When the gas-phase reaction SiH3Br → SiHBr + H2 is calculated with transition-state theory on ωB97M-V//PBE0-D3(BJ) with Lindemann falloff (remark: this method missed its lab check on main-group rates), the log10 of the rate constant in s⁻¹ (300 °C, in 100 Pa of N2) is -10.7.
We ran PBEsol on Mg on the Si site at the (110) twin boundary in MnP-type NiSi (one solute atom per 0.68 nm²) (remark: not checked against measurements) and found that its segregation energy from a substitutional site in bulk NiSi (negative if bound) (most stable site) is -0.38 eV.
We ran r²SCAN ΔSCF on an O vacancy neighboring Sn on the Si site in α-quartz SiO2 (P3_221) (charge +2, atom: O with 1 Si at 1.63 Å and 1 Sn at 1.93 Å, 1.9 Å from the defect) (remark: such values missed their lab check; an unsure alignment) and found that its core-level O 1s binding-energy shift (relative to the perfect crystal) is 0.99 eV and its initial-state part of the O 1s shift (relative to the perfect crystal) is 1.74 eV.
When wurtzite AlN with Sr on 12.5% of the cation sites and Si on 12.5% of the cation sites (stress-free, one quasi-random Al36Sr6Si6N48 cell) is calculated with HSE06 (remark: the same calculation in r2SCAN+rVV10 missed its lab check), the electromechanical coupling kt² is 3.8 %.
We ran r²SCAN molecular dynamics on a struck O lattice atom in HfO2 (monoclinic baddeleyite structure, axes a < b < c, β = 99°, bonded to 4 Hf, 192-atom cell at 0 K, kicked about 3° off the line of one of its bonds, towards that neighbour, 3° from pointing at a bonded neighbour, 53° from the c axis, on a line that passes 0.1 Å from the Hf atom 2.1 Å ahead, one trajectory after a recoil of 35.7 eV) (remark: the pseudopotentials are a few % off in the closest collision) and found that its distance of the struck atom from its site (at 312.71 fs) is 3.93 Å and its distance of the struck atom from its site (at 470.2 fs) is 4.35 Å.
When an interstitial Br atom in zinc-blende SiGe (an ordered alloy, in the lowest form on its migration path) is calculated with r2SCAN (remark: a rival form or path lies close; not checked against measurements), the relaxation volume (charge -1, Fermi level at the valence band top) is 24.4 Å³ and the relaxation volume (charge -1, Fermi level at the conduction band bottom) is 27.2 Å³.
When the reaction Ti(CH3)CpCl2* → TiCpCl2* + CH3* on Al-terminated Al3Ti(110) is calculated with RPBE//rev-vdW-DF2 (remark: the barrier may be far too high, as the path may not begin at the reactant's lowest pose; only an estimate, as no saddle converged), the activation barrier from the adsorbed reactant is 0.37 eV.
We ran DD-PBE0 on r²SCAN geometries on an extra K atom in amorphous Si2N2O (Fermi level at mid-gap) (remark: not checked against measurements; a learned potential made the glass; the guest binds to a flaw of the glass in some cells) and found that its most stable charge state is 1 e.
We ran scalar-relativistic MP2 on a free pair of neutral boron and fluorine atoms (lowest electronic state found, relative to the separate atoms) (remark: not checked against measurements) and found that its interaction energy (0.25 Å apart) is 702.7 eV, its interaction energy (0.3 Å apart) is 480.4 eV, its interaction energy (0.35 Å apart) is 348.6 eV, its interaction energy (0.4 Å apart) is 261.1 eV, its interaction energy (0.45 Å apart) is 193.0 eV and its interaction energy (0.5 Å apart) is 139.5 eV.
We ran scalar-relativistic Hartree-Fock on a free pair of neutral palladium and tin atoms (lowest electronic state found, spin-unrestricted) (remark: unlike r2SCAN's) and found that its net number of unpaired spins (0.6 Å apart) is 2, its net number of unpaired spins (1.6 Å apart) is 2, its net number of unpaired spins (1.8 Å apart) is 2, its net number of unpaired spins (2 Å apart) is 2 and its net number of unpaired spins (2.2 Å apart) is 2.
We ran r2SCAN on an O atom (bonded to 3 In and 1 Zn; 2.82 Å from the defect) at interstitial H (charge +1; as a hydroxyl; nearest metals Zn at 2.3 Å, Ga at 2.4 Å, Zn at 2.7 Å, In at 2.8 Å and Ga at 2.9 Å) in amorphous 3:1:2 indium-gallium-zinc oxide (remark: not checked against measurements; a learned potential made the glass; without the cell's charged background, about 0.2 eV higher per unit of positive charge; with the core hole its sign may differ) and found that its initial-state O 1s binding-energy shift (relative to its element's mean in the defect-free film) is 0.27 eV and its initial-state O 1s binding-energy shift (relative to the same atom without the defect) is 0.05 eV.
We ran r²SCAN + Boltzmann transport with a constant relaxation time on Al4Pt4Ba3 (Cmcm) (r2SCAN structure, axes b < a < c) (remark: this method missed its lab check on Hall coefficients for a constant mean free path) and found that its ordinary weak-field Hall coefficient at 295 K (negative if electron-like) (field along a) is -7.89 ×10⁻¹⁰ m³/C, its ordinary weak-field Hall coefficient at 295 K (negative if electron-like) (field along b) is -10.1 ×10⁻¹⁰ m³/C, its ordinary weak-field Hall coefficient at 295 K (negative if electron-like) (field along c) is 1.76 ×10⁻¹⁰ m³/C and its ordinary weak-field Hall coefficient at 295 K (negative if electron-like) (averaged over directions) is -5.41 ×10⁻¹⁰ m³/C.
We ran r²SCAN+rVV10 on an F atom (in FS; bonded to S) of reacted SF4 (split into FS (on Si) and 3 × F (on Si)) on bare Si(100), with buckled dimers (p(2×2)) (coverage 0.85 per nm²) (remark: other products may be lower) and found that its bond length F-S is 1.64 Å and its height above the adsorbate-free surface's top heavy atom is 2.4 Å.
We ran PBEsol on an interstitial Si atom in zinc-blende BP (charge +2) (remark: from a small supercell, whose images affect the defect strongly; the force constants are rough) and found that its stretching force constant between Si and B (the 4 nearest B) is 7.8 eV/Å² and its stretching force constant between Si and P (the 6 nearest P) is 6.2 eV/Å².
When Zn on Sn's site in free-standing monolayer 1T-SnS2 is calculated with r²SCAN+rVV10+SOC (remark: the same atoms are lower as another defect; one charge is never the lowest in HSE06 (negative U); an unsure charge correction; such values missed their lab check), the transition level above valence band (+2/+1) is 0.31 eV, the transition level below conduction band (+2/+1) is 1.65 eV and the transition level relative to the vacuum level (+2/+1) is -6.80 eV.
We ran HSE06 on C substituting for Si close to the interface of SiO2 with the polar 4H-SiC surfaces (1.4 Å into the 4H-SiC from interface 2, the C face, (000-1), of 4H-SiC against SiO2, at a site bonded to 4 C) (remark: one site in one model; one charge is only metastable; includes a wider rearrangement of the stack; this method missed its lab check; includes rebonding) and found that its vertical level above valence band of 4H-SiC (charge -2 to -1) is 1.15 eV, its relaxation energy after the vertical transition (charge -2 to -1) is 2.17 eV and its mass-weighted displacement ΔQ between the charge states (-1/-2) is 10.5 amu^½ Å.
We ran harmonic transition-state theory on r²SCAN+rVV10//rev-vdW-DF2 on the reaction of adsorbed H2 with adsorbed O to form adsorbed OH and adsorbed H on molybdenum (111) (remark: the same calculation in rev-vdW-DF2 missed its lab check on barriers) and found that its log10 of the forward rate constant in s⁻¹ (200 °C, per site at unit coverages) is 7.7, its log10 of the forward rate constant in s⁻¹ (300 °C, per site at unit coverages) is 8.6, its log10 of the forward rate constant in s⁻¹ (400 °C, per site at unit coverages) is 9.1 and its log10 of the backward rate constant in s⁻¹ (300 °C, per site at unit coverages) is 5.7.
We ran r2SCAN on an O atom (bonded to 1 In, 1 Ga and 1 Zn; 3.49 Å from the defect) at an O vacancy (charge +2; the missing O was bonded to 3 In; nearest metals In at 2.1 Å, In at 2.2 Å, In at 2.2 Å, Zn at 3.0 Å and In at 3.2 Å) in amorphous form of InGaZnO4 (remark: such values missed their lab check; a learned potential made the glass) and found that its quadrupole coupling C_Q of ¹⁷O is 5.16 MHz and its field-gradient asymmetry η is 0.78.
When Pca2₁ Hf0.5Zr0.5O2 with 9.38% Ce on the cation sites (stress-free, one quasi-random Zr15Hf14Ce3O64 cell, uniform polarization reversal through the tetragonal structure) is calculated with r²SCAN+rVV10 (remark: this method missed its lab check; real films switch at far lower fields), the intrinsic coercive field from the path's steepest slope (forward) is 11.0 MV/cm and the intrinsic coercive field from the path's steepest slope (backward) is 10.5 MV/cm.
When the post-reactive complex in the gas-phase abstraction reaction of MoCl4 with CH3 to give MoCl3 and CH3Cl (quartet) is calculated with ωB97X-D3(BJ), the entropy at 298 K and 1 bar relative to the separated reactants is -122.6 J/(mol K), the total Hirshfeld charge on the first reactant's atoms is -0.16 e and the net spin population on the first reactant's atoms is 2.98.
We ran DD-PBE0 on an O vacancy that has trapped two H in amorphous In–Ga–Zn oxide of composition In:Ga:Zn = 2:1:2 (Fermi level at the conduction band minimum, against ½O2 and ½H2) (remark: a learned potential made the glass; not checked against measurements) and found that its standard deviation over sites of the formation energy (charge +2) is 0.45 eV and its standard deviation over sites of the formation energy (charge 0) is 0.35 eV.
We ran PBE0-D3(BJ)//ωB97X-D3(BJ) on the reaction Al(NH3)(g) → Al(g) + NH3(g) (remark: not checked against measurements; a structure keeps a stray imaginary mode) and found that its bond dissociation energy at 0 K is 0.57 eV.
When interstitial H near the interface of amorphous Al2O3 on amorphous InGaZn4O7 (2.2 Å into the amorphous InGaZn4O7 from interface 1, bonded to 1 O at charge +1, bonded to 2 Ga at charge -1) is calculated with HSE06 (remark: one site in one model; one charge is only metastable; this method missed its lab check; includes rebonding), the mass-weighted displacement ΔQ between the charge states (+1/-1) is 12.8 amu^½ Å.
We ran HSE06-D3(BJ)//r²SCAN+rVV10 on the etch step (*N)3SiF + HF(g) + H2O(g) → (*N)2SiF2 + *NH + H2O(g) (HF breaking the Si-N back bond, with H2O as the proton's relay) on NH2/NH-terminated a-Si3N4 (4.3 NH2 nm⁻², 4.3 NH nm⁻²) (at the Si that starts bonded to F at 1.61, N at 1.74, N at 1.74 and N at 1.75 Å, whose 1.74 Å bond breaks, 1.16 nm² cell) (remark: one patch of a glass that a learned potential made; one site of one small amorphous model; the surface is metastable, as it has a lower form) and found that its calculated gap of the thin slab with its surface states (before the step) is 4.51 eV, its highest occupied level of the slab (before the step, relative to vacuum) is -5.37 eV and its lowest unoccupied level of the slab (before the step, relative to vacuum) is -0.86 eV.
We ran LAK on r²SCAN geometries on an In atom (neighbours O at 2.06, 2.07, 2.13, 2.14 and 2.24 Å; nearest metal In at 3.18 Å; 4.23 Å from the defect) at an O vacancy (charge +1; the missing O was bonded to 2 In and 1 Zn; nearest metals In at 1.5 Å, In at 2.5 Å, Zn at 2.7 Å, Ga at 3.2 Å and In at 3.5 Å) in amorphous 3:1:1 indium-gallium-zinc oxide (remark: a learned potential made the glass; this form is never the stable one in HSE06) and found that its net s spin on the atom (in its PAW sphere) is 0.001 electrons, its net p spin on the atom (in its PAW sphere) is -0.001 electrons and its net d spin on the atom (in its PAW sphere) is 0.000 electrons.
When Cl solute at the Σ7(321)[-111] STGB of fcc Rh (most stable site, one solute atom per 0.81 nm²) is calculated with r2SCAN, the shortest Cl-Rh distance from the solute is 2.35 Å, the Bader charge of the Cl solute is -0.41 e and the Voronoi volume of the Cl solute is 15.4 Å³.
When an O atom (bonded to 4 Zn; 3.28 Å from the defect) at interstitial H (charge +1; as a hydroxyl; nearest metals Zn at 2.5 Å, Zn at 2.5 Å, In at 2.7 Å, Ga at 2.9 Å and Zn at 3.0 Å) in amorphous 1:3:6 indium-gallium-zinc oxide is calculated with HSE06 on r²SCAN geometries (remark: such values missed their lab check; a learned potential made the glass; the structure isn't a minimum in HSE06), the quadrupole coupling C_Q of ¹⁷O is -2.49 MHz.
We ran rev-vdW-DF2 on CF3COOH adsorbed on Ru(0001), with a full layer of H in fcc hollows (coverage 0.99 per nm², intact) (remark: not checked against measurements; at best metastable, as a reacted form is lower in r2SCAN+rVV10) and found that its adsorption energy (negative if bound) is -0.30 eV.
When Sr3Ti2O7 (Ruddlesden-Popper) ((001) film at +0.5% biaxial strain, space group I4/mmm) is calculated with PBEsol (remark: not checked against measurements), the calculated band gap is 1.89 eV.
We ran scalar-relativistic MP2 on a free pair of neutral indium and tin atoms (lowest electronic state found, relative to the separate atoms) (remark: not checked against measurements) and found that its interaction energy (1 Å apart) is 284.3 eV, its interaction energy (1.1 Å apart) is 182.3 eV, its interaction energy (1.2 Å apart) is 116.5 eV, its interaction energy (1.3 Å apart) is 74.51 eV, its interaction energy (1.4 Å apart) is 47.94 eV and its interaction energy (1.5 Å apart) is 30.95 eV.
When the initial uptake of RuO4 after the inhibitor acetylacetone (enol) (100 Pa; a full layer wherever it stays) on clean Ru(0001) vs. SiOCH modelled as methylated a-SiO2 with 2.8 Si-CH3/nm² and 1.4 OH/nm² (precursor at 10 Pa) is calculated with transition-state theory on rev-vdW-DF2//r²SCAN+rVV10 (no better than guessing on published processes) (remark: this method missed its lab check on sticking probabilities; first steps on ideal surfaces, not a film's selectivity; one patch of a glass that a learned potential made; the slab may have a lower form; this approach missed its lab check on selectivity; uptake on Ru(0001) may be too high; uptake on SiOCH may be too low), the log10 of the uptake rate on Ru(0001) over that on SiOCH (150 °C) is 13.8, the log10 of the uptake rate on Ru(0001) over that on SiOCH (250 °C) is 11.9 and the log10 of the uptake rate on Ru(0001) over that on SiOCH (350 °C) is 10.6.
We ran r²SCAN+rVV10 on an unsupported 5-cation-layer ZrO2 (111) slab cleaved from the cubic Fm-3m phase (at -3% biaxial strain, bare, held to its symmetry) (remark: not checked against measurements; keeps its phase only while its symmetry is held) and found that its effective coordination number in cation layer 1 (counted from the surface, mean of both faces) is 7.0, its effective coordination number in cation layer 2 (counted from the surface, mean of both faces) is 7.9 and its effective coordination number in cation layer 3 (counted from the surface, mean of both faces) is 7.9.